Computed values

Compound; System; Method; Remark; Effective Hubbard correlation energy U of the defect at charge 0 [eV]; Effective Hubbard correlation energy U of the defect at charge -1 [eV]
near-interface V_Si at SiO₂/4H-SiC(11̄00); 0.2 Å into the 4H-SiC from interface 2, at a site bonded to 3 C + 1 O; r²SCAN; "one site in one model; the defect moves or rebonds away from this site; a broken-symmetry spin state; the same calculation in HSE06 missed its lab check"; 0.18; 0.31